Simulation summary

With r2SCAN+rVV10, we obtain for a bilayer of H-MoSTe (Te-Mo-S from the bottom) on H-MoSTe (S-Mo-Te from the bottom) with its upper layer shifted 5/12 of the cell's long diagonal from AbA AcA stacking (sites lettered from the bottom, anions in capitals, AbA BaB is at 1/3) (remark: not checked against measurements) an energy relative to AbA BaB stacking of 14.06 meV per unit cell and an interlayer spacing between the facing atomic planes of 3.718 Å.